A Pt-on-Pd substitution in Heusler TiPd2Sn (Fm-3m) (substituted fraction x = 1/16) was studied in DFT (r2SCAN), where its a equals 6.424 Å, its mean dopant-site bond length (CN = 8) equals 2.743 Å and its change in cell volume per atom equals 0.273 %.
An isolated sheet of cadmium(II) iodide was studied in mBEEF, where its electron affinity (EA) equals 3.93 eV.
Within hybrid DFT (HSE06), the (101) facet of tetragonal Au2Sn (I4/mmm) (thickness t = 13.6 Å) is found to have a computed electronic band gap of 0.00 eV.
The (110) facet of cubic ScPtPdIn (F-43m) (thickness t = 4.6 Å) was studied in DFT (r2SCAN), where its surface energy equals 1.20 J/m2.